vdW-DF-cx run on Mn₂Ga₂Si, film with its surfaces parallel to the (0001) planes, thickness t ≈ 10 Å (ordered-cell indices), Pb substitution at the outermost Ga sites finished: work function = 4.10 eV
LDA run on YSi₃ (I4/mmm) finished: density of states within about 0.4 eV of the Fermi level = 0.366 states/eV per atom
r2SCAN+D3(BJ) run on vanadium pentoxide (P2₁/c), 2D form, N = 2 layers finished: electron affinity = 6.32 eV; vs observed: V2O5 (Pmmn): electron affinity = 6.46 eV
rVV10 run on ordered HfSe₁.₅Te₀.₅ (C2/m), point defect V_Se⁰ (site 1 of 3), 24-atom host supercell, chemical potentials taken from the elemental phases finished: defect formation energy = 3.73 eV
r²SCAN run on CaSc₂Zn₉ (C2/m), (1 0 0) face, 12.8 Å thick finished: surface energy = 1.28 J/m2
r²SCAN run on Ti₂Ga₃ (P4/m), (1 0 0) face, 9.3 Å thick finished: work function = 4.08 eV
PBEsol run on D022 niobium trialuminide (I4/mmm), point defect Mn_Nb, substituted fraction x = 1/9 finished: density of states within about 0.4 eV of the Fermi level = 0.190 states/eV per atom, spin polarisation near the Fermi level = 7.69 %, net spin moment of the cell = 1.827 μB, largest spin moment on one atom = 2.102 μB
HSE06 run on LaTl5Te4 (C2/m), (010) surface, 9.2 Å film finished: ionization energy = 4.67 eV
PBEsol run on AgInSe2 (R-3m) finished: density of states within about 0.4 eV of the Fermi level = 0.355 states/eV per atom
PBEsol run on BeZnSe₂ (Pmc2₁) finished: theoretical widest gap near the Fermi level = 2.334 eV, theoretical gap between filled and empty levels = 2.334 eV
PBEsol run on Fe₃Al₂ (Fdd2) finished: bulk modulus = 156 GPa
HSE06 run on PuGe₃ (Pm3̄m), point defect Si_Ge, 16.7% Si doping (remark: not the ground state; doubtful: the cells may be in different spin or electronic states, so their differences needn't come from the stated change) finished: density of states within about 0.4 eV of the Fermi level = 0.474 states/eV per atom, spin polarisation near the Fermi level = 9.34 %, net spin moment of the cell = 9.994 μB, largest spin moment on one atom = 4.785 μB
r²SCAN run on CdBi₂ (I4₁22), point defect Ga_Cd, substituted fraction x = 1/8 finished: lattice constant a = 8.896 Å, lattice constant c = 5.281 Å, mean distance from the doped site to its 4 nearest neighbours = 2.905 Å, change in volume per atom = -0.504 %
r²SCAN run on Ta3Mo2Fe (P4/mmm), (101) surface, 9.0 Å film finished: net moment = 0.27 μB/atom
rev-vdW-DF2 run on BaCaCuO₃ (P1̄) finished: density of states within about 0.4 eV of the Fermi level = 0.126 states/eV per atom
PBEsol run on TiPdIn (P6₃/mmc), (101̄0) face, 16.0 Å thick finished: theoretical band gap = 0.00 eV